DFT results

Compound, Functional, Remark, Result, observed
film of I4/m digallium pentatelluride (121) on Pbam lead zirconate (001), r²SCAN+rVV10 with HSE06 band edges, -, valence-band edge of Ga2Te5 above that of PbZrO3 1.03 eV; conduction-band edge of Ga2Te5 above that of PbZrO3 -1.01 eV, -
"film of I-42d cadmium germanium arsenide (100) on I-42d magnesium silicon arsenide (001), coincidence cell 3", r²SCAN+rVV10, not checked against measurements, valence-band edge of CdGeAs2 above that of MgSiAs2 0.38 eV; conduction-band edge of CdGeAs2 above that of MgSiAs2 -0.94 eV, -
film of I-42d copper aluminum diselenide (110) on F-43m beryllium telluride (110), r²SCAN+rVV10, -, valence-band edge of CuAlSe2 above that of BeTe -0.14 eV, -
"film of F-43m gallium antimonide (100) on P-4m2 CdZnTe2(001) [zincblende (100)], coincidence cell 4", hybrid DFT (HSE06), not checked against measurements, valence-band edge of GaSb above that of CdZnTe2 0.49 eV; conduction-band edge of GaSb above that of CdZnTe2 -0.40 eV, -
film of P3121 tellurium(10-10) on P42/mbc palladium(II) selenide (100), r²SCAN+rVV10 with HSE06 band edges, -, valence-band edge of Te above that of PdSe 0.62 eV; conduction-band edge of Te above that of PdSe 0.12 eV, -
film of Pn-3m cuprous oxide (110) on F-43m LiAlGe(110), r²SCAN+rVV10 with HSE06 band edges, -, valence-band edge of Cu2O above that of LiAlGe -1.02 eV; conduction-band edge of Cu2O above that of LiAlGe 0.60 eV, -
I-42d CuGaSe2(110) on F-43m GaP(110), r²SCAN+rVV10 with HSE06 band edges, -, valence-band edge of CuGaSe2 above that of GaP 0.16 eV, -
film of P-4m2 AlInP2(100) [zincblende (110)] on I-42d zinc tin phosphide (110), r²SCAN+rVV10, not checked against measurements, valence-band edge of AlInP2 above that of ZnSnP2 -0.30 eV; conduction-band edge of AlInP2 above that of ZnSnP2 0.21 eV, -
I-42d CuGaS2(110) on Fm-3m MnS(100), r²SCAN+rVV10 with HSE06 band edges, -, valence-band edge of CuGaS2 above that of MnS 0.39 eV; conduction-band edge of CuGaS2 above that of MnS -0.25 eV, -
film of Cmcm Sr3Sn2O7(100) on P4/nmm praseodymium oxybromide (001), r²SCAN+rVV10 with HSE06 band edges, 4f levels left out, valence-band edge of Sr3Sn2O7 above that of PrOBr 2.18 eV; conduction-band edge of Sr3Sn2O7 above that of PrOBr 0.93 eV, -
film of I-42d copper indium diselenide (110) on P-4m2 AlInAs2(100) [zincblende (110)], hybrid DFT (HSE06), not checked against measurements, valence-band edge of CuInSe2 above that of AlInAs2 -0.14 eV; conduction-band edge of CuInSe2 above that of AlInAs2 -0.81 eV, -
film of F-43m cadmium selenide (110) on F-43m zinc telluride (110), r²SCAN+rVV10, -, valence-band edge of CdSe above that of ZnTe -0.84 eV, the interface of ZnTe with CdSe: valence band offset = 0.64 eV (in size)
film of P42/nmc hafnium oxide (001) on P21 HZO(001) [ferroelectric hafnia (100)], r²SCAN+rVV10 with HSE06 band edges, -, valence-band edge of HfO2 above that of HfZrO4 -0.28 eV; conduction-band edge of HfO2 above that of HfZrO4 0.31 eV, -
"film of P-4m2 AlGaAs2(112) [zincblende (110)] on Fd-3m silicon(110), coincidence cell 3", r²SCAN+rVV10 with HSE06 band edges, not checked against measurements, valence-band edge of AlGaAs2 above that of Si -0.15 eV; conduction-band edge of AlGaAs2 above that of Si 0.49 eV, -
"film of P-4m2 InGaAs2(112) [zincblende (110)] on I-42d cadmium tin phosphide (110), coincidence cell 2", r²SCAN+rVV10, not checked against measurements, valence-band edge of InGaAs2 above that of CdSnP2 0.37 eV; conduction-band edge of InGaAs2 above that of CdSnP2 -0.23 eV, -
P63mc MgTe(10-10) on Aea2 Si2CN4(100), r²SCAN+rVV10 with HSE06 band edges, -, valence-band edge of MgTe above that of Si2CN4 2.83 eV; conduction-band edge of MgTe above that of Si2CN4 0.17 eV, -